Computed values

Zn3P2S8 (I-4m2), (110) slab by DFT (r2SCAN) => surface energy σ 0.2 J m⁻²
Cu3AsS4 (Pmn21), neutral Cu vacancy, Cu-rich by DFT (r2SCAN) => ΔEf 0.5 eV
Al2GaFe3 (Pmmm) by DFT (r2SCAN) => site magnetic moment (max.) 2.30 μ_B, net magnetization 0.00 T, absolute DOS spin polarization at EF 0.00 %
In3BiS4 (Cc) by r2SCAN+rVV10 => density ρ 5.57 g/cm^3, ΔE vs. competing phases 118 meV per atom, atomization energy per atom 3.39 eV/atom
NiTbGe2 (Cmcm) by DFT-PBEsol => bulk elastic modulus 113 GPa
Hf4CO (P21/c), F at an interstitial site (F(i)) by DFT (r2SCAN) => F binding energy (one added atom) 3.14 eV, volume occupied by a single inserted F atom 8.4 Å³, Δμ_tot of the cell upon incorporation of a single F atom 0.00 μ_B
SmCsGeS4 (P212121) by DFT (r2SCAN) => bulk elastic modulus 23 GPa
ThPdTe2 (P3m1) by r2SCAN+rVV10 => volume per atom 32 Å^3/atom
Cd2BaSb2 (P-3m1) by r2SCAN+rVV10 => volume per atom 32 Å^3/atom
InCd2LiSe4 (Cm) by DFT (r2SCAN) => volume per atom 28 Å^3/atom
InCdAsS (R3m) by the study of doping limits (r2SCAN, against HSE06's band edges) => n-type Fermi-level pinning position below the conduction band edge -0.697 eV, EF − EV at the p-type doping limit 0.07 eV
WMgSrBaO6 (F-43m), (110) slab by HSE06, as a correction to r2SCAN (remark: about 0.5 eV less on a face of like energy) => EA (HSE06) 2.58 eV, HSE06 ionization potential of the most stable surface 6.99 eV